{"compound": "Ag2InSn", "space_group": "P2/m", "system": "3 + 3 superlattice", "method": "GGA-PBEsol", "mean distance from In to its 12 nearest neighbours [Å]": 3.077, "mean distance from Sn to its 12 nearest neighbours [Å]": 3.102}